DFT results

Task: estimate the PBEsol result for Rb$_{4}$Zn$_{2}$PbSn (space group Amm2).
Answer: lattice parameter a 6.637 Å, cell parameter along the b axis 11.30 Å, c 8.213 Å, calculated density 4.306 g/cm^3, mean nearest-neighbour (NN) spacing 3.195 Å and mean nearest-neighbour (NN) distance of zinc for a coordination number of 2 2.614 Å

Q: What does HSE06 give for a two-dimensional structure of NbCo$_{2}$Te$_{3}$ (space group P2$_{1}$/m) (1 layer) (remark: doubtful: it includes the strain energy of another functional's geometry)?
A: The formation energy from the elements is -0.4 eV per atom.